Computed values

At the DFT (PBEsol) level, the (001) facet of RuCo4 in C2/m (15.8 Å slab) (remark: doubtful) shows a total magnetic moment per atom of 1.12 Bohr magnetons per atom.

According to DFT-LDA, rutile vanadium dioxide has a total magnetic moment per atom of 0.33 Bohr magnetons per atom.

At the DFT-LDA level, HfVS4 in P2/m shows a total magnetic moment per atom of 0.14 Bohr magnetons per atom.

According to WC, the (010) surface of CoFe in P21/m (11.8 Å film) has a total magnetic moment per atom of 2.20 Bohr magnetons per atom.

According to DFT (PBE), the (110) facet of Mn2GaAl in Pmmm (6.5 Å slab) has a total magnetic moment per atom of 1.37 Bohr magnetons per atom.

According to DFT (PBE), MnRh in Pm-3m has a total magnetic moment per atom of 2.02 Bohr magnetons per atom.

According to DFT (r2SCAN), the (110) facet of tetrataenite (NiFe) (7.0 Å slab) has a total magnetic moment per atom of 1.83 Bohr magnetons per atom.

According to DFT-LDA, a two-dimensional (2D) nanosheet of VPt3Se8 in P-3m1 (layer count 2) has a total magnetic moment per atom of 0.12 Bohr magnetons per atom.

According to WC, iron monoaluminide in R-3m has a total magnetic moment per atom of 0.34 Bohr magnetons per atom.

At the DFT (PBEsol) level, the (11-20) facet of CdMnS2 in R3m (8.2 Å slab) (remark: not the ground state) shows a total magnetic moment per atom of 1.25 Bohr magnetons per atom.

At the DFT (PBE) level, the (010) surface of Ni2AuAg in C2/m (6.9 Å film) shows a total magnetic moment per atom of 0.27 Bohr magnetons per atom.

At the DFT (PBE) level, the (11-20) facet of PdFe in R-3m (9.5 Å slab) shows a total magnetic moment per atom of 1.63 Bohr magnetons per atom.

At the DFT (PBEsol) level, the (001) facet of rutile cobalt(II) fluoride (4.8 Å slab) shows a total magnetic moment per atom of 1.00 Bohr magnetons per atom.

According to DFT (r2SCAN), a sheet of alpha-TiCl3 in R-3 (1 layer) has a total magnetic moment per atom of 0.25 Bohr magnetons per atom.

At the revPBE level, the (11-20) facet of CuFeOSe in P3m1 (7.0 Å slab) (remark: not the ground state) shows a total magnetic moment per atom of 0.99 Bohr magnetons per atom.

At the DFT (r2SCAN) level, the (110) surface of RuIrCo3 in I4mm (3.7 Å film) shows a total magnetic moment per atom of 1.30 Bohr magnetons per atom.